Simulation summary

Cd₂SnSe₃S in Cm, monoclinic, Cm ordering, 67% unlike pairs | HSE06 | calculated E_g 2.16 eV
Ge₄RuP₄ in P1, triclinic, uniaxial [100] strain of -2.25%, laterally clamped | B3LYP | calculated E_g 2.44 eV
TiRuNi₃Co₃ intermetallic in Amm2, orthorhombic | PBEsol+SOC | calculated E_g 0.00 eV
CS₂ in P4₂/mnm, tetragonal, external pressure of 1.5 GPa | r²SCAN+D3(BJ) | calculated E_g 2.65 eV
Ru7Pt in P4/mmm | LDA | calculated E_g 0.00 eV
Nb2MnFeIr2Al2 in P-4m2, +1.5% biaxial strain in the (001) plane, other dimensions held | PBEsol | calculated E_g 0.00 eV
Sb5Te2 in I4/mmm | r²SCAN+rVV10 | calculated E_g 0.00 eV
tantalum molybdenum oxide (Ta₂MoO₆) in P-31m, trigonal | r2SCAN | calculated E_g 0.00 eV